According to DFT (PBEsol), a sheet of V2TaNbAs4Br4 has an average distance from each atom to its closest neighbor of 2.518 Å, a height difference Δz between the highest and lowest atoms of 3.404 Å, an a of 6.756 Å, a unit-cell edge length b of 11.67 Å, a mean Nb–neighbor distance (6 nearest neighbors) of 2.614 Å and a mean Ta–neighbor distance (6 nearest neighbors) of 2.599 Å.

At the DFT (PBE) level, a TiSi(010) slab (space group Cmmm, no. 65) (thickness t = 18.8 Å) shows an average distance from each atom to its closest neighbor of 2.641 Å, a slab thickness between the outermost nuclei of 16.86 Å and a shortest interatomic distance of 2.641 Å.

According to DFT (PBEsol), a NiSi(100) slab (space group Pmmn, no. 59) (thickness t = 7.4 Å) has an average distance from each atom to its closest neighbor of 2.297 Å, a slab thickness between the outermost nuclei of 5.852 Å and a shortest interatomic distance of 2.254 Å.

At the r2SCAN meta-GGA level, the (001) surface of NiFe (space group Pmma) (4.3 Å film) shows an average distance from each atom to its closest neighbor of 2.404 Å, a slab thickness between the outermost nuclei of 2.447 Å and a shortest interatomic distance of 2.404 Å.

According to DFT (PBE), an In5As2Sb3(100) slab (space group I-4m2, no. 119) (thickness t = 9.2 Å) has an average distance from each atom to its closest neighbor of 2.749 Å, a slab thickness between the outermost nuclei of 7.896 Å and a shortest interatomic distance of 2.650 Å.

According to DFT (PBEsol), a (110) thin film of CuZnO2 (t_film ≈ 8 Å, surface ∥ parent {110}_tet, Ge replacing the outermost Cu) has an average distance from each atom to its closest neighbor of 1.894 Å, a height difference Δz between the highest and lowest atoms of 5.920 Å and a separation between a replacement atom and the closest atom in the rest of the thin film of 1.877 Å.

According to DFT (PBEsol), an O3-KCrS2(11-20) slab (thickness t = 7.2 Å) has an average distance from each atom to its closest neighbor of 2.497 Å, a slab thickness between the outermost nuclei of 6.360 Å and a shortest interatomic distance of 2.245 Å.

According to DFT (PBEsol), a GdYN2(110) slab (space group P4/mmm, no. 123) (thickness t = 7.3 Å) has an average distance from each atom to its closest neighbor of 2.363 Å, a slab thickness between the outermost nuclei of 4.823 Å and a shortest interatomic distance of 2.333 Å.